formula & symmetry & method & result \\
\hline
TlNpO$_{3}$ & P4/mbm & r²SCAN+U & theoretical E$_{g}$^dir 1.77 eV; theoretical fundamental gap including spin–orbit effects 1.56 eV \\
Rb$_{2}$Y$_{2}$PaS$_{6}$ & C2/m & HSE06 & theoretical E$_{g}$^dir 1.99 eV \\